## BiSbTe$_3$ in P2/m, point defect B$_{i}$, alloy with an ordered atomic arrangement
DD-RSH-CAM results
d$_{min}$(B–Sb), q = +3: 2.27 angstrom
d$_{min}$(B–Te), q = +1: 2.29 angstrom